{"compound": "CoSnCl₅F", "space_group": "P1", "system": "at 1 gigapascals", "method": "HSE06", "distance from Co to its farthest first-shell neighbor [Å]": 2.485, "change in cell volume [%]": -3.160}
{"compound": "Co₂NiAl₃", "space_group": "C2/m", "system": "(001) plane strained biaxially by -3%", "method": "r2SCAN", "distance from Co to its farthest first-shell neighbor [Å]": 3.012, "lattice strain Δd/d0 of the (001) planes [%]": 3.253}
{"compound": "CoSi", "space_group": "Pnma", "system": "+1% uniaxial strain along [010]", "method": "r2SCAN", "distance from Co to its farthest first-shell neighbor [Å]": 2.353}
{"compound": "Zr₂CoSi₂", "space_group": "C2/m", "system": "under uniaxial strain of -0.8% in the [010] direction", "method": "r2SCAN", "distance from Co to its farthest first-shell neighbor [Å]": 2.409, "average transverse strain [%]": 0.258}